compound; symmetry; case; theory; remark; result; experiment
BaLi2SiSTe3; No. 8; -; r²SCAN; -; ΔH_f -1.17 eV atom⁻¹; -
Hg10SSeTe8; No. 1; substitutional antimony on the tellurium site (site 7 of 8), site fraction 1/16; r²SCAN; -; energy of substitution 0.90 eV; -
Ni7Pd; No. 123; substitutional platinum on the nickel site (site 3 of 4), 3.57% Pt substitution; r²SCAN; -; "mean density of states in a window of roughly ±0.4 eV centred on E_F 1.167 states/eV per atom; spin polarisation near the Fermi level -74.35 %; total spin moment m_s of the cell 21.41 μB; maximum local spin moment 0.815 μB"; -
WTi; No. 59; neutral vacancy on the tungsten sublattice (next to 4 Ti and 4 W), 32-atom simulation cell; HSE06; -; mean density of states in a window of roughly ±0.4 eV centred on E_F 0.823 states/eV per atom; -
Nb2TiMgO8; No. 5; -; DD-r2SCANH; -; "calculated largest E_g near the Fermi energy 4.560 eV; calculated E_gap (HOMO-LUMO) 4.560 eV"; -
(110) CuIrSrO5 surface; No. 15; film 10.1 angstroms in thickness; PBEsol; -; total magnetic moment per atom 0.00 μB/atom; -
zinc telluride; No. 164; neutral vacancy on the tellurium sublattice, 36-atom cell, Zn-rich growth conditions; PBEsol+D3(BJ); doubtful: it includes the strain energy of another functional's geometry; formation energy 2.88 eV; -
manganese ditelluride; No. 164; ultrathin sheet, 2L; rVV10+SOC; -; total magnetic moment per atom 0.96 μB/atom; -
barium nickel fluoride; No. 36; -; r²SCAN; doubtful: two programs disagree under PBEsol; calculated band gap E_g 2.64 eV; -
SrAg5In; I-4m2; -; r2SCAN+D4; -; mean density of states in a window of roughly ±0.2 eV centred on E_F 0.353 states/eV per atom; -
manganese metal; No. 63; neutral interstitial boron, pure-element reservoirs, 24-atom supercell; PBEsol; -; formation energy 0.60 eV; -
Al3Ni2CoZr3; No. 189; -; HSE06; doubtful: it includes the strain energy of another functional's geometry; ΔH_f -0.58 eV atom⁻¹; -
(010) Zn6MnMg surface; No. 38; film 12.4 angstroms in thickness; HSE06; -; "mean density of states in a window of roughly ±0.2 eV centred on E_F 0.299 states/eV per atom; spin polarisation near the Fermi level -27.38 %; maximum local spin moment 4.014 μB"; -
WMoGeSi3; P4mm; -; SCAN; -; mean density of states in a window of roughly ±0.4 eV centred on E_F 0.114 states/eV per atom; -
PtCo; No. 129; -; LDA; -; total magnetic moment per atom 1.02 μB/atom; PtCo (CuAu type, P4/mmm): saturation moment per atom 1 μB (0 K, ordered state)
(100) RuCs2O2Cl4 surface; No. 139; film 14.5 angstroms in thickness; rev-vdW-DF2; -; ionization energy 6.31 eV; -